DFT results

When substitutional nitrogen (N_O) with additional hydrogen near the a-SiO$_{2}$/a-InGaZnO$_{4}$ heterointerface (within non-crystalline InGaZnO$_{4}$, 6.3 Å from interface no. 2) is calculated with hybrid DFT (HSE06) (remark: one site in one model), the spin-only total magnetic moment of the supercell, charge state +1 is 1 μB and the largest atomic Hirshfeld spin population, on N, charge state +1 is 0.68 μB. When a Si dangling bond with O_3 back-bonding and an added Cl, near the SiO$_{2}$-on-Si(001) interface of model 2 (within non-crystalline SiO$_{2}$, 2.6 Å from interface no. 1) is calculated with hybrid DFT (HSE06) (remark: one site in one model), the spin-only total magnetic moment of the supercell, charge state 0 is 0.00 μB, the distance from the Cl atom to its nearest bonded neighbor, Si, in the 0 charge state is 1.995 Å and the IAO partial charge on Cl (charge state 0) is -0.27 e. We ran rev-vdW-DF2 on r2SCAN+rVV10 geometries on one Br atom on free-standing graphene with a divacancy whose 4 rim atoms each carry one H (at its landing site) and found that its total m$_{spin}$ is 0.96 μB. We ran hybrid DFT (HSE06) on a Si dangling bond (backed by three Si, a centre of the Pb family) with added NH2 near the interface of Si$_{0.75}$Ge$_{0.25}$(110)/SiO$_{2}$ interface with Si$_{0.75}$Ge$_{0.25}$ pseudomorphically strained to Si (0.8 Å deep in Si$_{0.75}$Ge$_{0.25}$, measured from interface 2) (remark: one site in one model; its depth differs with its charge) and found that its spin-only total magnetic moment of the supercell, charge state 0 is 0.00 μB. We ran hybrid DFT (HSE06) on Zn_Hf near the a-HfO$_{2}$/a-InGaZnO$_{4}$ interface (layer: amorphous HfO$_{2}$, distance from interface 2: 1.3 Å, bonded atoms: 6 O) (remark: one site in one model) and found that its spin-only total magnetic moment of the supercell, charge state +2 is 0.00 μB, its distance from the Zn atom to its nearest bonded neighbor, O, in the +2 charge state is 1.917 Å and its IAO partial charge on Zn (charge state +2) is 1.51 e. When a tungsten vacancy near the interface of amorphous HfO$_{2}$ on monolayer WSe$_{2}$ (distance 3.2 Å from interface 1 into the WSe$_{2}$ monolayer, site bonded to 6 Se atoms) is calculated with HSE06+D3(BJ) (remark: one site in one model), the spin-only total magnetic moment of the supercell, charge state -1 is 1 μB, the smallest Se-Se interatomic distance across the vacant site (charge state -1) is 3.11 Å and the largest atomic Hirshfeld spin population, on W, charge state -1 is 0.37 μB. We ran hybrid DFT (HSE06) on defect complex of an oxygen vacancy and an added nitrogen atom near the a-HfO$_{2}$/a-InGaZn$_{4}$O$_{7}$ heterointerface (within non-crystalline HfO$_{2}$, 0.2 Å from interface no. 1) (remark: one site in one model) and found that its spin-only total magnetic moment of the supercell, charge state +4 is 1 μB, its distance from the N atom to its nearest bonded neighbor, O, in the +4 charge state is 1.302 Å, its IAO partial charge on N (charge state +4) is -0.02 e and its largest atomic Hirshfeld spin population, on N, charge state +4 is 0.54 μB. When O interstitial near the o-HfO$_{2}$(100)/a-SiO$_{2}$ interface (0.1 Å into the orthorhombic HfO2 from interface 1, bonded to 4 Hf at charge +1, bonded to 3 Hf at charge -2) is calculated with hybrid DFT (HSE06) (remark: one site in one model; the defect moves or rebonds away from this site), the spin-only total magnetic moment of the supercell, charge state 0 is 0.00 μB, the distance from the O atom to its nearest bonded neighbor, Hf, in the 0 charge state is 2.126 Å and the IAO partial charge on O (charge state 0) is -0.81 e. We ran hybrid DFT (HSE06) on a Ge dangling bond (backed by three Ge) with added F near the interface of GeO2 on Ge(001) (1.4 Å into the Ge from interface 2) (remark: one site in one model) and found that its spin-only total magnetic moment of the supercell, charge state 0 is 0.00 μB, its distance from the F atom to its nearest bonded neighbor, Ge, in the 0 charge state is 1.753 Å and its IAO partial charge on F (charge state 0) is -0.51 e. We ran hybrid DFT (HSE06) on a C vacancy near the interface of SiO2 on 4H-SiC(1-100) (1.2 Å into the 4H-SiC from interface 2, at a site bonded to 4 Si) (remark: one site in one model) and found that its spin-only total magnetic moment of the supercell, charge state +2 is 0.00 μB and its smallest Si-Si interatomic distance across the vacant site (charge state +2) is 3.01 Å. When V_Ga near the Si$_{3}$N$_{4}$/Al$_{0.25}$Ga$_{0.75}$N interface on the polar faces of Al$_{0.25}$Ga$_{0.75}$N (5.8 Å into the Al$_{0.25}$Ga$_{0.75}$N from interface 1, the metal face, (0001), of Al$_{0.25}$Ga$_{0.75}$N against Si$_{3}$N$_{4}$, site bonded to 4 N) is calculated with hybrid DFT (HSE06) (remark: one site in one model; the defect moves or rebonds away from this site), the spin-only total magnetic moment of the supercell, charge state +1 is 0.00 μB and the smallest N-N interatomic distance across the vacant site (charge state +1) is 1.28 Å. When an intact Si–Si bond near the interface between SiO$_{2}$ and relaxed Si$_{0.25}$Ge$_{0.75}$(001) (1.3 Å into the Si0.25Ge0.75 from interface 2, at a site bonded to 1 Ge + 2 O + 1 Si) is calculated with hybrid DFT (HSE06) (remark: one site in one model), the spin-only total magnetic moment of the supercell, charge state 0 is 0.00 μB and the shortest distance across the site, Si-Si (charge state 0) is 2.34 Å.